## BaLaLuRuSiO3 [P4/nmm, No. 129]
r²SCAN results
total magnetic moment per atom: 0.00 μB/atom